Computed values

Task: estimate the HSE06 ΔSCF on r2SCAN geometries result for a Ga atom (neighbours O at 1.82, 1.82, 1.84 and 1.87 Å; nearest metal Zn at 2.99 Å) in melt-quenched amorphous InGaZnO4 (quench rate 3 K/ps) (quenched sample no. 5, free of defects) (remark: not checked against measurements; a learned potential made the glass).
Answer: E_B(Ga 2p) − ⟨E_B(Ga 2p, defect-free film)⟩ -0.57 eV